- orthorhombic Nb2AsP (010) surface (Imm2), 5.1 Å film: rev-vdW-DF2 (remark: doubtful: it includes the strain energy of another functional's geometry) surface energy 2.7 J/m²
- tetragonal CoNiSi2 (110) surface (P4/mmm), 11.8 Å film: PBEsol surface energy 1.0 J/m²
- monoclinic CoAl7 (110) surface (P2/m), 7.2 Å film: MEAM (force field) surface energy 0.8 J/m²
- rhombohedral CoAgSi4 (11-20) surface (R-3m), 5.7 Å film: PBE (remark: doubtful: it includes the strain energy of another functional's geometry) surface energy 1.0 J/m²
- orthorhombic FePt2Ni (110) surface (Pmmm), 8.6 Å film: MACE-MPA-0 (machine-learned potential) surface energy 1.8 J/m²
- tetragonal NbP (niobium phosphide) (I4_1md), (110) slab, 5.9 Å film: PBE (remark: doubtful: it includes the strain energy of another functional's geometry) surface energy 2.2 J/m²
- beta-MoB (Cmcm), (001) surface, 9.2 Å film: r2SCAN surface energy 3.6 J/m²
- orthorhombic Nb2CN (100) surface (Imm2), 9.0 Å film: PBE surface energy 2.6 J/m²
- PdNiGe2 (Pmn21), (100) surface, 3.6 Å film: PET-OMat-S (machine-learned potential) surface energy 0.9 J/m²
- B19 MoIr (001) surface, 9.7 Å film: PBE surface energy 2.4 J/m²
- alpha-magnesium hydride (001) surface, 9.0 Å film: PET-OMat-S (machine-learned potential) surface energy 0.7 J/m²
- orthorhombic PtNi2 (001) surface (Immm), 3.9 Å film: MEAM (force field) surface energy 1.5 J/m²
- theta-alumina (100) surface, 11.5 Å film: PBEsol surface energy 0.8 J/m² [measured: Al2O3 (phase not stated): mean surface energy = 0.905 J/m² (polycrystal)]
- Co2Cu (P-3m1), (10-10) surface, 10.7 Å film: MACE-MPA-0 (machine-learned potential) surface energy 2.2 J/m²
- orthorhombic KFe2S3 (110) surface (Cmcm), 13.3 Å film: PET-OMat-S (machine-learned potential) surface energy 0.1 J/m²
- Si2CGe (P3m1), (11-20) surface, 6.8 Å film: PET-MAD-S 1.6 (machine-learned potential) surface energy 0.5 J/m²
- orthorhombic WSnO4 (100) surface (Cmmm), 3.4 Å film: PBEsol surface energy 1.7 J/m²
- tetragonal AlCu (110) surface (P4/mmm), 6.0 Å film: SevenNet-l3i5 (machine-learned potential) surface energy 1.2 J/m²
- orthorhombic MnFe2Co2 (001) surface (Immm), 12.3 Å film: PET-OMat-S (machine-learned potential) surface energy 2.6 J/m²
- hexagonal BeTiB (11-20) surface (P-6m2), 8.2 Å film: LDA (remark: doubtful: it includes the strain energy of another functional's geometry) surface energy 3.6 J/m²
- orthorhombic W2Mo (110) surface (Cmme), 5.1 Å film: PET-MAD-S 1.6 (machine-learned potential) surface energy 3.5 J/m²
- ZnS (R3m), (11-20) surface, 9.6 Å film: PET-MAD-S 1.6 (machine-learned potential) surface energy 0.5 J/m²
- rock salt hafnium nitride (001) surface (Fm-3m), 13.5 Å film: PBE (remark: doubtful: it includes the strain energy of another functional's geometry) surface energy 1.5 J/m²
- Zr2Au (I4/mmm), (100) surface, 5.0 Å film: rev-vdW-DF2 (remark: doubtful: it includes the strain energy of another functional's geometry) surface energy 1.9 J/m²